diffusion of C toward the bulk at the stepped Ru(10-15) surface, 1.0 C/nm², most stable surface site → most stable subsurface site within the top 2.15 Å by BEEF-vdW on rescaled rev-vdW-DF2 geometries (remark: the same calculation in rev-vdW-DF2 missed its lab check; a lower route may have been missed) -> overall barrier height excluding zero-point energy 0.82 eV
gas-phase MoI4 + SiF2 → Mo(SiF2I)I3 insertion intermediate, triplet, with both the old and the new bonds, off the path by PW6B95-D3(BJ)//ωB97X-D3(BJ) (remark: not checked against measurements) -> enthalpy at 298 K with respect to the infinitely separated reactants -85.3 kJ/mol
interstitial H in the GeO2/Ge(111) interface region, 2.9 Å from interface 1 into the Ge, q = +1: bonded to 1 Ge, q = -1: bonded to 1 Ge by TASK (remark: one site in one model; shallow levels aren't counted) -> q(E_F = E_VBM), Ge 0.00 e, stable charge state with the Fermi level at the conduction band minimum of Ge -1 e
substitutional P at the Si site 0.4 Å below the Sc-terminated ScSi(010) surface, cell axes ordered c < a < b by rev-vdW-DF2 (remark: this method missed its lab check on pure metals; reference state: run without spin, though it may be magnetic) -> E_seg (vs. equivalent site 5.4 Å deep, negative when this site is preferred) 0.10 eV
formation of Al(CH3)2* and H* from AlH(CH3)2* on the Al/Sc-terminated Al3Sc(111) slab with Br preadsorbed at an areal density of 8.6 nm⁻², supercell area of 1.16 nm² by rev-vdW-DF2 (remark: this method missed its lab check on clean surfaces' barriers; the saddle has no imaginary mode on a rigid slab; it binds differently on the clean surface) -> ΔE_TS relative to the clean surface (gas-phase reference for both) 0.82 eV
SiO2/4H-SiC structure with polar interfaces, Si atom (bonded to 3 O at 1.61 to 1.65 Å and 1 Si at 2.41 Å; 1.3 Å from the defect's centre; 3.6 Å into the amorphous SiO2 from the interface at the Si face (0001) of 4H-SiC) at an O vacancy (charge 0; 2.7 Å into the amorphous SiO2 from the interface at the Si face (0001) of 4H-SiC) in a stack by r2SCAN ΔSCF on HSE06 geometries (remark: atoms' shifts narrowly missed their lab check; one small model of the interface; the frozen core made Si's shifts 12% too large in test molecules; includes this model's interface dipole) -> E_B(Si 2p) − ⟨E_B⟩(Si 2p inside defect-free 4H-SiC) 1.49 eV
Ta3N5 in non-crystalline form, reaction Ta-N + H2 → Ta-H + H-N of one molecule with one Ta-N bond, at one 2.2 Å bond chosen for a low-lying TS, where the attacked Ta has 6 N neighbors and the leaving N has 4 Ta, at 96°, 98° and 160° to the bond by PBE0-D3(BJ) on r2SCAN+rVV10 geometries (remark: the same calculation in r2SCAN+rVV10 missed its lab check on reaction energies; a learned potential made the glass; other bonds change too; the search is unsure in glasses with a metal; the attacked bond doesn't fully break) -> reaction energy ΔE referenced to the isolated molecule and the bare glass, negative if favorable -0.32 eV
wurtzite GaN with Ca on 8.33% of the cation sites and Nb on 4.17% of the cation sites, stress-free, one quasi-random Ga42Ca4Nb2N48 cell, single domain by r2SCAN+rVV10 (remark: not checked against measurements) -> piezoelectric coefficient e33 1.01 C m⁻², piezoelectric coefficient e31 -0.44 C m⁻², piezoelectric coefficient e15 -0.30 C m⁻², effective thin-film piezoelectric coefficient e31,f -0.80 C m⁻²
BCl3 on clean IrO2(110), 0.83 intact molecules per nm² by rev-vdW-DF2 (remark: the same calculation in r2SCAN+rVV10 missed its lab check; the thin slab distorts; at best metastable, as a reacted form is lower in r2SCAN+rVV10) -> binding energy to the surface (negative if bound) -2.02 eV
silver replacing one silicon atom 4.6 Å beneath the C54-phase TiSi2(131) surface terminated by silicon and titanium, lattice parameters a < b < c by BEEF-vdW on rescaled rev-vdW-DF2 geometries (remark: the same calculation in rev-vdW-DF2 missed its lab check on pure metals) -> substitution energy of Ag for Si relative to bulk Ag and bulk Si 2.48 eV
transition state for conversion of GeH3OH and H2O into GeH2(OH)2 and H2 by homogeneous vapor-phase protonolysis, on the S = 0 spin surface by ωB97X-D3(BJ) -> r(Ge–H) for the bond being broken 1.90 angstrom, Mayer bond order for the Ge-H bond being cleaved 0.50, r(H–O) for the bond being broken 1.15 angstrom, Mayer bond order for the H-O bond being cleaved 0.52, r_Ge–O (forming bond) 2.01 angstrom, Mayer bond order of the incipient Ge···O bond 0.55
rhenium in P63/mmc, no. 194, (0001)[2-1-10] shear loading, all other σ_ij = 0 by RPBE (remark: the same calculation in r2SCAN missed its lab check; in r2SCAN the structure is unstable, or nearly so, even before it's strained; earlier instabilities weren't tested) -> τ_ideal (true shear stress, first peak) 16.2 GPa